Calculated properties

When AbA BaB AbA BaB AbA-stacked 5-layer WS2 (stacking listed bottom to top, anions in uppercase) is calculated with LDA (remark: not checked against measurements), the spacing between the facing atomic planes of layers 1 and 2 (from the bottom) is 2.948 Å, the spacing between the facing atomic planes of layers 2 and 3 (from the bottom) is 2.954 Å, the spacing between the facing atomic planes of layers 3 and 4 (from the bottom) is 2.954 Å and the spacing between the facing atomic planes of layers 4 and 5 (from the bottom) is 2.948 Å.

When a 5-layer stack of BN in Ab Bc Ab Ca Ac stacking (stacking listed bottom to top, anions in uppercase) is calculated with r²SCAN+rVV10, the spacing between the facing atomic planes of layers 1 and 2 (from the bottom) is 3.277 Å, the spacing between the facing atomic planes of layers 2 and 3 (from the bottom) is 3.263 Å, the spacing between the facing atomic planes of layers 3 and 4 (from the bottom) is 3.262 Å and the spacing between the facing atomic planes of layers 4 and 5 (from the bottom) is 3.285 Å.

When a 3-layer stack of WSe2 in AbA BcB CbC stacking (sites lettered from the bottom, anions in capitals) is calculated with LDA (remark: not checked against measurements), the spacing between the facing atomic planes of layers 1 and 2 (from the bottom) is 3.083 Å and the spacing between the facing atomic planes of layers 2 and 3 (from the bottom) is 3.066 Å.

When a 5-layer stack of MoS2 in AbA BcB CaC AcA CbC stacking (sites lettered from the bottom, anions in capitals) is calculated with r²SCAN+rVV10, the spacing between the facing atomic planes of layers 1 and 2 (from the bottom) is 3.100 Å, the spacing between the facing atomic planes of layers 2 and 3 (from the bottom) is 3.091 Å, the spacing between the facing atomic planes of layers 3 and 4 (from the bottom) is 3.110 Å and the spacing between the facing atomic planes of layers 4 and 5 (from the bottom) is 3.101 Å.

We ran optB86b-vdW on a 6-layer stack of H-MoTe2 in AbA BcB AbA BcB AbA BcB stacking (stacking listed bottom to top, anions in uppercase) (remark: not checked against measurements) and found that its spacing between the facing atomic planes of layers 1 and 2 (from the bottom) is 3.447 Å, its spacing between the facing atomic planes of layers 2 and 3 (from the bottom) is 3.451 Å, its spacing between the facing atomic planes of layers 3 and 4 (from the bottom) is 3.451 Å, its spacing between the facing atomic planes of layers 4 and 5 (from the bottom) is 3.450 Å and its spacing between the facing atomic planes of layers 5 and 6 (from the bottom) is 3.449 Å.

When a three-layer MoSe2/WSe2/WSe2 vdW heterostack with MoSe2 at the bottom and stacking order AbA-CaC-AbA (stacking order: bottom → top, anions: uppercase, in-plane lattices: strained to match) is calculated with optB86b-vdW (remark: not checked against measurements), the spacing between the facing atomic planes of layers 1 and 2 (from the bottom) is 3.179 Å and the spacing between the facing atomic planes of layers 2 and 3 (from the bottom) is 3.199 Å.